Calculated properties

With r2SCAN+rVV10, we obtain for YAg₃Pd₃O₈ in R3̄m a shear elastic modulus of 28 GPa and an elastic modulus of 78 GPa.